DFT results

crystal & expt. & theory & formation energy per atom [eV per atom] \\
\hline
18R-ZnS & ZnS (phase not stated): formation enthalpy -205.98 kJ/mol (298.15 K) & r²SCAN & -0.98 \\